crystal; space group; theory; remark; energy relative to the composition-weighted average of LiCuInAlTe₄ and LiCuInAlS₄ in their I4̄ forms [meV/atom]
LiCuInAlTe₂S₂; P1, no. 1; AM05; doubtful: it includes the strain energy of another functional's geometry; 24.91